{"formula": "HfZr4N", "sg": "C2/c, no. 15", "xc": "DFT-PBEsol", "volume [Å³ per atom]": 19}
{"formula": "Sr2Bi2O5", "sg": "Pnma, no. 62", "xc": "DFT-HSE06", "theoretical band gap [eV]": 3.2}
{"formula": "fluorite-type nickel disilicide", "case": "(111) face", "xc": "DFT-r2SCAN", "remark": "on (111), next to Si", "barrier to splitting gaseous H2 in r2SCAN [eV]": 1, "transition-state energy for splitting H2 in r2SCAN [eV]": 1.00, "energy of H2's fragments side by side in r2SCAN [eV]": -0.55}
{"formula": "CuInHfS4", "sg": "Imma, no. 74", "case": "(001) face", "xc": "r2SCAN+rVV10", "surface energy [J/m²]": 0.7}
{"formula": "TlAg3F6", "sg": "P2_1/c, no. 14", "xc": "r2SCAN+rVV10, averaged at 300 K", "mean hole mass [mₑ]": 9.56}
{"formula": "Cu2AsO4", "sg": "I4_1/amd, no. 141", "xc": "DFT-r2SCAN", "energy of formation [eV per atom]": -1.0}
{"formula": "YMn4Al8", "sg": "I4/mmm, no. 139", "xc": "DFT-r2SCAN", "shear modulus [GPa]": 83, "Young's modulus [GPa]": 193}
{"formula": "HfTi2SbN2", "sg": "P63/mmc", "xc": "DFT-PBEsol", "density [g/cm³]": 8.88, "energy above competing phases [meV/atom]": 113, "states at Fermi level [per eV per atom]": 0.64}